Calculations on ZrCl4 adsorbed on Ru(0001), with a full layer of H in fcc hollows (coverage 0.99 per nm², intact) with r²SCAN+rVV10 (remark: not checked against measurements) yield an adsorption energy (negative if bound) of -0.51 eV. With rev-vdW-DF2, we obtain for SiI2 on Si-precovered (17.6 nm⁻²), Si-terminated C54-TiSi2(111) (1.36 nm² surface supercell) (remark: this method missed its lab check on clean surfaces; the surface itself rearranges; the layer rearranges into a lower form than its reference; the layer has a lower arrangement that the search missed; the search may have missed a lower arrangement of the layer) an adsorption energy E_ads (negative = bound) of -3.13 eV. With r²SCAN+rVV10, we obtain for SiH3(NEt2) adsorbed on hydroxylated monoclinic ZrO2(-111), with 4.5 bridging OH per nm² (adsorbed without dissociation, 0.75/nm²) (remark: not checked against measurements; a bond of the surface opens) an adsorption energy (negative if bound) of -1.91 eV. With RPA+rSE@PBEsol//r²SCAN+rVV10, we obtain for adsorbed CF2 on unpassivated Ge(100) with a p(2×2) buckled-dimer reconstruction (adsorbed without dissociation, 0.78/nm²) (remark: not checked against measurements) an adsorption energy (negative if bound) of -1.49 eV. With RPBE-D3//r²SCAN+rVV10, we obtain for trimethyl(pyrrolidino)silane adsorbed on Si(100)-(2×1), with one Cl on each dimer atom (adsorbed without dissociation, 0.85/nm²) (remark: not checked against measurements) an adsorption energy (negative if bound) of -0.51 eV. With HSE06-D3//r²SCAN+rVV10, we obtain for H2O on fluorinated wurtzite ZnO(0001) (5.6 bridging F/nm²) (adsorbed without dissociation, 0.92/nm²) (remark: not checked against measurements; the slab has an unscreened polarization field; a bond of the surface opens) an adsorption energy (negative if bound) of -1.08 eV. With ωB97M-V//r²SCAN+rVV10, we obtain for adsorbed O atom on amorphous HfO2 (6.7 OH/nm²) (0.84 adsorbates per nm²) (remark: not checked against measurements; one small patch, and a learned potential made the glass; a bond of the surface opens) an adsorption energy (negative if bound) of -2.43 eV and an adsorption energy relative to ½ O2 of 0.24 eV. With rev-vdW-DF2//r²SCAN+rVV10, we obtain for a substrate-free MoS2 monolayer with sulfur vacancies on 1/16 of its top-face S sites and adsorbed H2S (adsorbed without dissociation, 0.72/nm²) (remark: not checked against measurements) an adsorption energy (negative if bound) of -0.22 eV. Calculations on HN(CH3)2 on Si-terminated h-MoSi2(10-11) with RPBE//rev-vdW-DF2 (remark: the same calculation in rev-vdW-DF2 missed its lab check) yield an adsorption energy E_ads (negative = bound) of -0.43 eV and a ΔE_form with CH4, NH3 and H2 gases as the energy reference of 1.76 eV. With optB88-vdW//rev-vdW-DF2, we obtain for SiF3N(CH3)2 adsorbate on NiSi2(111), Si-terminated (remark: the same calculation in rev-vdW-DF2 missed its lab check) an adsorption energy E_ads (negative = bound) of -0.61 eV and a formation energy relative to CH4(g), NH3(g), SiH4(g), HF(g) and H2(g) of -3.39 eV. Calculations on acetylacetone (enol) adsorbed on TiN(111), with a full layer of O in the places of the next N (adsorbed without dissociation, 1.08/nm²) with vdW-DF2 (remark: not checked against measurements; an idealized termination; at best metastable, as a reacted form is lower in r2SCAN+rVV10; a bond of the surface opens) yield an adsorption energy (negative if bound) of -1.56 eV. Calculations on CH3F on Pt(111) with RPBE//rev-vdW-DF2 (remark: the same calculation in rev-vdW-DF2 missed its lab check) yield an adsorption energy E_ads (negative = bound) of 0.13 eV and a ΔE_form with CH4, HF and H2 gases as the energy reference of 1.34 eV. Calculations on SiH3(NMe2) adsorbed on amorphous SiO2 with 4.1 Si-CH3 per nm² (adsorbed without dissociation, 0.69/nm²) with rev-vdW-DF2//r²SCAN+rVV10 (remark: not checked against measurements; one small patch, and a learned potential made the glass) yield an adsorption energy (negative if bound) of -0.51 eV. With r²SCAN+rVV10//rev-vdW-DF2, we obtain for F(ads) on NiSi(111), Ni/Si-terminated (remark: the same calculation in rev-vdW-DF2 missed its lab check) an adsorption energy E_ads (negative = bound) of -5.63 eV and a ΔE_f [HF(g)/H2(g) reference] of -1.96 eV. With RPBE-D3//r²SCAN+rVV10, we obtain for (3-dimethylaminopropyl)dimethylindium adsorbed on bare bixbyite In2O3(111) (coverage 0.56 per nm², intact) (remark: not checked against measurements; partly dissociated, with a bond stretched by over 18%; electrons probably enter the slab's conduction band, so it's sensitive to the cell and method; a lower structure may have been missed) an adsorption energy (negative if bound) of -2.46 eV. Calculations on atomic Cl adsorbed on hydroxylated α-Al2O3(1-102), with 4.1 terminal OH and 4.1 bridging OH per nm² (0.82 adsorbates per nm²) with ωB97M-V//r²SCAN+rVV10 (remark: not checked against measurements) yield an adsorption energy (negative if bound) of -0.96 eV and an adsorption energy relative to ½ Cl2 of 0.29 eV.